Simulation summary

Calculations on an O atom (neighbours Ga at 1.84 Å (which has 4 O), Ga at 1.85 Å (4 O), Ga at 1.97 Å (5 O); 2.57 Å from the defect) at an O vacancy holding one H (charge +1; as H on metal; the missing O was bonded to 3 Ga; nearest metals Ga at 2.0 Å, Ga at 2.1 Å, Ga at 2.2 Å, In at 3.5 Å and In at 3.7 Å) in amorphous In-Ga oxide (In:Ga = 1:5) with HSE06 on r2SCAN geometries (remark: such values missed their lab check; a learned potential made the glass) yield a quadrupole coupling C_Q of ¹⁷O of 6.26 MHz and a field-gradient asymmetry η of 0.77.

With r2SCAN, we obtain for an O atom (bonded to 3 In and 1 Ga; 2.94 Å from the defect) at an O vacancy with one H 2.6 Å away (charge -1; as H on metal; the missing O was bonded to 3 In and 1 Ga; the metals nearest to the vacant site are In at 1.7 Å, Ga at 2.2 Å, In at 2.2 Å, Ga at 2.5 Å and Ga at 3.5 Å) in amorphous ternary oxide containing indium and gallium in a mole ratio of 2 to 1 (remark: such values missed their lab check; a learned potential made the glass; metals trap two of the electrons, and in HSE06 such forms are almost never as stable as charge +1) a quadrupole coupling C_Q of ¹⁷O of 2.88 MHz and a field-gradient asymmetry η of 0.20.